Task: estimate the DFT (PBEsol) result for V2BiScO8 (space group I-4m2).
Answer: incompressibility 136 GPa

Task: estimate the PET-OMat-S (machine-learned potential) result for Zn2CdMg2Se5 (space group R3m).
Answer: incompressibility 48 GPa

Task: estimate the DFT (PBEsol) result for In2Cd3ZnP2N8 (space group P1).
Answer: incompressibility 156 GPa

Q: What does hybrid DFT (HSE06) give for SrTaNO2 (space group I4cm)?
A: The incompressibility is 141 GPa.

Q: What does DFT (PBEsol) give for AcNaSbH (space group P-6m2)?
A: The incompressibility is 51 GPa.

Q: What does hybrid DFT (HSE06) give for IrSiGe (space group Pmn21)?
A: The incompressibility is 170 GPa.

Q: What does DFT (PBEsol) give for InNaK2I4 (space group P2/m)?
A: The incompressibility is 15 GPa.

Q: What does PET-OMAD-S (machine-learned potential) give for Be3ZnS2Se2 (space group R3m)?
A: The incompressibility is 78 GPa.